DFT results

* Pt3TiTeSe7 (Cm), +1.6% biaxial strain in the (001) plane, other dimensions held: LDA electronic DOS in a window of about ±0.4 eV centered on the Fermi energy 0.259 states/eV per atom
* trigonal Sn3SeTe2 (#164), uniaxial strain ε = +0.5% along [0001]: r2SCAN mean lateral strain ε_lat -0.153 %
* CdSc2S4 (R-3m): SCAN0 computed band gap Eg 3.9 eV [measured: CdSc2S4 (spinel, Fd-3m): optical gap = 2.3 eV (optical absorption)]
* rhombohedral Co3BiO8 (#166), at a pressure of 20 GPa: v2-sregTM magnetization M 0.2 Bohr magnetons per atom
* CaSF (C2/m): PBEsol static k value 11
* monoclinic Cu2CdSiS3Se (#8): r2SCAN bulk modulus B 78 GPa
* rhombohedral RbYIn2Br6 (#146), same cell size and shape as RbYIn2Cl6: PBEsol harmonic average of the effective mass of holes over crystal directions 0.970 mₑ
* trigonal BaCdAu2As2 (#164): HSE06 computed band gap Eg 0.0 eV
* LaFeSi3 (I4mm), -4.5% uniaxial strain along [110], other dimensions held: MACE-MPA-0 (machine-learned potential) strain energy 23.93 meV per atom, σ (uniaxial, tension positive) -10.43 GPa
* ScInCr2O8 (P-3m1): PBEsol c33 33.06 GPa, c44 15.64 GPa, Voigt-Reuss-Hill Poisson ratio ν_VRH 0.285, longitudinal wave velocity of the polycrystalline aggregate 4.172 km s⁻¹, aggregate shear-wave velocity VS 2.286 km s⁻¹, ΘD (elastic) 302.3 K
* orthorhombic CaB4O7 (#63): r2SCAN lowest q = 0 optical phonon frequency ν_opt (minus sign if imaginary) 198.0 1/cm
* β-UCdO4: r2SCAN lowest q = 0 optical phonon frequency ν_opt (minus sign if imaginary) 84.53 1/cm, direction-averaged optical dielectric constant 4.862, isotropically averaged refractive index n(λ → ∞) 2.205